Q: What does HSEsol give for neutral interstitial hydrogen in Mg₂PdSr (No. 63) (32-atom cell)?
A: The N(E) within ~0.4 eV of E_F is 0.456 states/eV per atom.

Q: What does DFT-LDA give for Cu₄Ge₃SnSr₂ (No. 115)?
A: The N(E) within ~0.4 eV of E_F is 0.402 states/eV per atom.

Q: What does r2SCAN+D3(BJ)-ATM give for a gallium-for-indium substitution in InN₂Zr₄ (No. 63) (1 in 4)?
A: The N(E) within ~0.4 eV of E_F is 0.367 states/eV per atom.

Task: estimate the r²SCAN result for a bismuth-for-aluminum substitution (site 1 of 7) in Al₄Mo (No. 8) (8.33% Bi).
Answer: N(E) within ~0.4 eV of E_F 0.294 states/eV per atom

Q: What does rMS-RPBEl give for TiPd2 (I4/mmm)?
A: The N(E) within ~0.4 eV of E_F is 0.624 states/eV per atom.

Task: estimate the BEEF-vdW result for a neutral uranium vacancy in N₂TeU₂ (No. 164) (30-atom cell).
Answer: N(E) within ~0.4 eV of E_F 1.441 states/eV per atom, spin polarization near the Fermi level 88.13 %, total spin magnetic moment of the cell 17.97 Bohr magnetons and maximum spin magnetic moment on a single atom 1.867 Bohr magnetons

Task: estimate the r2SCAN+rVV10 result for Ge₂Sc₇Te₂ (No. 44).
Answer: N(E) within ~0.4 eV of E_F 0.878 states/eV per atom

Task: estimate the GAM result for Mg₃Sn₃TaZn₃Zr₂ (No. 2).
Answer: N(E) within ~0.4 eV of E_F 0.453 states/eV per atom